Computed values

formula  system  functional  remark  result
cleavage of Si-O in Si(C6H5)(OH)2-OSiH3 by the HF/H3O⁺ pair in water, Si(C6H5)(OH)2-OSiH3 being a cluster model of either a low-k film or a silane monolayer  3 additional explicit water molecules, 1 M preassociated etchant, associative pathway  ωB97M-V/SMD//B3LYP-D4  this method missed its lab check  electronic energy of INT3 (adduct) relative to the separated reactants -48.7 kJ mol⁻¹; electronic energy of the fourth saddle point (Si–O dissociation step) relative to the separated-reactant asymptote -43.5 kJ mol⁻¹; E_elec(PC) rel. to isolated reactants -68.2 kJ mol⁻¹
H3PO4-facilitated splitting of the B(OH)F-OSi(OH)3 cluster (borosilicate glass model) at its B-O linkage by a water molecule in aqueous medium  3 added explicit waters, c(etchant) = 1 mol/L, along the associative path  ωB97M-V/SMD//B3LYP-D4  this method missed its lab check  electronic energy of INT3 (adduct) relative to the separated reactants -43.5 kJ mol⁻¹
SiON wet-etch step in which H2F3⁻ cleaves the Si-N bond of the model cluster Si(OSiH3)2(NH2)-NHSiH3 in water  3 added explicit waters, c(etchant) = 1 mol/L, along the associative path  ωB97M-V/SMD//B3LYP-D4  this method missed its lab check  electronic energy of INT3 (adduct) relative to the separated reactants -168.8 kJ mol⁻¹; electronic energy of the fourth saddle point (Si–N dissociation step) relative to the separated-reactant asymptote -135.1 kJ mol⁻¹; E_elec(PC) rel. to isolated reactants -189.5 kJ mol⁻¹
breaking of the Si-N bond by OH⁻(aq) in SiN_x modeled as the cluster SiF3-NHSiH3  6 added explicit waters, c(etchant) = 1 mol/L, along the associative path  ωB97M-V/SMD//B3LYP-D4  this method missed its lab check  electronic energy of INT3 (adduct) relative to the separated reactants -161.9 kJ mol⁻¹; electronic energy of the fourth saddle point (Si–N dissociation step) relative to the separated-reactant asymptote -139.7 kJ mol⁻¹; E_elec(PC) rel. to isolated reactants -170.8 kJ mol⁻¹
the aqueous cleavage of the Si-O bond of Si(OSiH3)F2-OSiH3 (a cluster model of SiO2) by HF2⁻  6 further explicit waters, etchant at 1 mol/L, associative path  ωB97M-V/SMD//B3LYP-D4  this method missed its lab check  electronic energy of INT3 (adduct) relative to the separated reactants -82.1 kJ mol⁻¹; electronic energy of the fourth saddle point (Si–O dissociation step) relative to the separated-reactant asymptote -65.1 kJ mol⁻¹; E_elec(PC) rel. to isolated reactants -72.3 kJ mol⁻¹
Sc–O bond cleavage in the scandium silicate cluster model Sc(OH)2(H2O)–OSi(OH)3 by aqueous H2O2 with the reagent's O–O bond left intact  extra explicit waters: 3, etchant: 1 M, path: new group binds to the metal first  ωB97M-V/SMD//B3LYP-D4  this method missed its lab check; includes the metal's uptake of water; the metal may hold too few waters; forms with a further bridge, which can be much lower, were left out  E_rel(Int3) vs. separated reactants, bond unbroken, new non-aqua group on the metal -105.4 kJ mol⁻¹; electronic energy of the fourth saddle point (Sc–O dissociation step) relative to the separated-reactant asymptote -93.6 kJ mol⁻¹; E_elec(PC) rel. to isolated reactants -115.2 kJ mol⁻¹